DFT results

We ran LAK on r2SCAN geometries on an O atom (neighbours Ga at 1.98 Å (which has 4 O), Zn at 2.02 Å (3 O), In at 2.17 Å (5 O), In at 2.25 Å (6 O); 2.52 Å from the defect) at an O vacancy (charge +1; the missing O was bonded to 2 In and 2 Zn; nearest metals Zn at 1.9 Å, Zn at 2.0 Å, In at 2.4 Å, In at 2.5 Å and Ga at 3.3 Å) in non-crystalline In–Ga–Zn oxide with [In]:[Ga]:[Zn] = 2:1:1 (remark: a learned potential made the glass; it may ionize in a larger cell; this form is never the stable one in HSE06) and found that its s-orbital spin population in the atom's PAW sphere is 0.009 electrons and its l = 1 projected spin population in the atom's PAW augmentation sphere is 0.036 electrons.

We ran r2SCAN+rVV10 on AlHMe2 adsorbed on bare Ir(111) (coverage 0.98 per nm², intact) (remark: this method missed its lab check; counts from the monomer, though the vapour can be largely dimers; at best metastable, as a reacted form is lower in r2SCAN+rVV10) and found that its binding energy to the surface (negative if bound) is -0.52 eV.

We ran r2SCAN on r2SCAN+rVV10 geometries on the reaction Hf-O + H2O → Hf-OH + H-O of one molecule with one Hf-O bond in a-HfSiO4 (one bond selected for low ETS, r = 2.1 Å, CN(attacked Hf) = 5 O, CN(leaving O) = 3 Hf, θ(Hf–O–Hf) = 97° and 108° relative to the bond) (remark: barely checked against measurements; a learned potential made the glass; probably about 0.2 eV too low, to judge by coupled cluster on molecules; the search is unsure in glasses with a metal; the attacked bond doesn't fully break) and found that its barrier height ΔE‡ relative to the infinitely separated molecule and glass is -0.57 eV and its activation energy Ea from the lowest-energy pre-reaction state at the bond is 0.47 eV.

When gaseous ReH4 (name: rhenium tetrahydride) is calculated with ωB97M-V without VV10//ωB97X-D3(BJ) (remark: not checked against measurements), the mean electronic polarisability at zero frequency is 6.96 Å3.

We ran RPBE//r2SCAN+rVV10 on the reaction BuPO3H2 → C4H10O3P* + H* (by C-H scission; BuPO3H2 = butylphosphonic acid) on pristine Ru(0001) (surface cell area 1.01 nm²) (remark: not checked against measurements) and found that its ΔEr for forming the adsorbed products from the non-interacting reactants, with the surface annealed is 0.33 eV.

We ran r2SCAN-D4//ωB97X-D3(BJ) on the gas-phase dissociative electron attachment e⁻ + Co(EtCp)2 → Co(EtCp) + EtCp⁻ (remark: not checked against measurements) and found that its thermochemical threshold at 0 K is 2.48 eV.

We ran r2SCAN ΔSCF on r2SCAN+rVV10 geometries on a surface Al atom (bonded to 6 Ni and 4 Al, and to Zn of the adsorbate; level with the adsorbate-free surface's top heavy atom; one of 2 alike) beside intact adsorbed ZnMe2 on clean NiAl(110) surface (adsorbed at a surface density of 1.08 × 10¹⁴ per cm²) (remark: its lab check passed, but had no case like this; at best metastable, as a reacted form is lower) and found that its ΔBE(Al 2p3/2) vs. the substrate peak is -0.03 eV, its Al 2p3/2 initial-state shift vs. the substrate line is 0.21 eV and its core-hole screening contribution to the Al 2p3/2 BE shift relative to the substrate signal is -0.24 eV.

When an isolated H adatom on Ti(0001) is calculated with RPBE (remark: not checked against measurements), the ΔE_ads from the free atom (negative = exothermic) is -3.267 eV.

We ran PBEsol on r2SCAN geometries on an additional ruthenium atom in the amorphous MgSiO3 matrix (charge +2, Fermi level at the gap centre, ⟨lowest-energy site⟩ averaged over the simulation cells) (remark: not checked against measurements; a learned potential made the glass; the glass settled further in some cells) and found that its formation energy with μ_Ru = E(bulk Ru) is 4.49 eV and its dissolution energy with respect to a free Ru atom is -3.28 eV.

When the V(N)-Ge(Si) associate in β-Si3N4 (charge -2, spin 1/2, on the N site with 3 Si at a mean 1.74 Å, about Cs symmetry, nucleus: N with 3 Si at 1.71 to 1.75 Å, 4.63 Å from the atom with the most spin, mean of 2 alike) is calculated with HSE, the smallest-magnitude principal value of the ¹⁴N hyperfine tensor is 2.03 MHz, the nitrogen-14 hyperfine interaction tensor eigenvalue with the middle absolute value is 2.09 MHz, the largest-magnitude principal value of the ¹⁴N hyperfine tensor is 2.59 MHz and the core polarisation term of the ¹⁴N isotropic HFCC is -0.11 MHz.

We ran PBEsol ΔSCF on r2SCAN+rVV10 geometries on a C atom (in CH3; bonded to 3 H, and to Ga of the surface) of reacted GaMe3 (split into C2H6Ga (on O) and CH3 (on Ga)) on amorphous InGaZnO4 with 6.9 OH groups/nm² (adsorbed at a surface density of 0.86 × 10¹⁴ per cm²) (remark: not checked against measurements; one small patch, and a learned potential made the glass; the surface is metastable, as it has a lower form; other products may be lower) and found that its C 1s core-level shift relative to C bonded to 3 H and Ga in gas-phase GaMe3 is -1.26 eV.

When the reaction O-H* + Ta(NtBu)(NMe2)3 → O-Ta(NtBu)(NMe2)2* + HNMe2 (Ta(NtBu)(NMe2)3 = (tert-butylimido)tris(dimethylamido)tantalum) at a full inhibitor layer of (dimethylamino)trimethylsilane (bound by SiMe3(NMe2) + H* → SiC3H9* + C2H7N; 0.7 per nm²) on SiOCH model surface of methylated a-SiO2 (2.8 Si-CH3/nm², 1.4 OH/nm²) (lateral cell area 1.45 nm², under 10 Pa of gas) is calculated with transition-state theory on ωB97M-V//r2SCAN+rVV10 (remark: not checked against measurements; one patch of a glass that a learned potential made; the slab may have a lower form; with estimated vibrations), the base-10 logarithm of the per-site net rate in s⁻¹ at 150 °C, assuming no competing reactions is 0.6, the base-10 logarithm of the per-site net rate in s⁻¹ at 250 °C, assuming no competing reactions is -0.2 and the base-10 logarithm of the per-site net rate in s⁻¹ at 350 °C, assuming no competing reactions is -0.7.

When one triplet O2 molecule in amorphous Si2N2O (at one cell's bottleneck, in a ring of 6 Si, 5 N and 1 O atoms, centred 1.85 Å from the nearest atom of the undisturbed glass, closest contact O to N 2.36 Å) is calculated with rev-vdW-DF2 on r2SCAN+rVV10 geometries (remark: not checked against measurements; a learned potential made the glass; the search can miss sites where the gas takes an electron or reacts; for the intact gas, which may also react with the glass), the energy barrier for permeation from the gas phase to the highest saddle point on the most favourable path through the glass is 2.87 eV and the migration barrier from the lowest-energy site to the highest saddle point on the most favorable path through the glass is 2.23 eV.

When the reaction O-H* + HfCp2Cl2 → O-Hf(C5H5)2Cl* + HCl (HfCp2Cl2 = dichlorobis(cyclopentadienyl)hafnium) at a full inhibitor layer of bis(dimethylamino)dimethylsilane (bound by SiMe2(NMe2)2 + H* → SiC4H12N* + C2H7N; 1.7 per nm²) on amorphous HfO2 with 6.7 OH per nm² (1.19 nm² cell, gas at 10 Pa) is calculated with transition-state theory on ωB97M-V//r2SCAN+rVV10 (remark: not checked against measurements; from a constrained structure, not a true saddle; one patch of a glass that a learned potential made; with estimated vibrations), the Arrhenius activation energy at 250 °C, relative to the adsorbed state is 1.24 eV, the common logarithm of the forward reaction rate coefficient (per second, from the adsorbed state) at 250 °C is 1.5 and the log10 of the reactive sticking coefficient at 250 °C is -10.4.

When the SiF2I + F channel of gas-phase SiF3I dissociation is calculated with CCSD(T)//ωB97X-D3(BJ) (remark: not checked against measurements), the ΔE_diss(0 K) is 6.80 eV.

We ran r2SCAN-D4//ωB97X-D3(BJ) on the appearance of H⁺ from gaseous CH2NH2 under electron impact (co-products: NH2CH + 2 e⁻) (parent molecule: aminomethyl radical) (remark: not checked against measurements) and found that its thermochemical threshold at 0 K is 16.94 eV.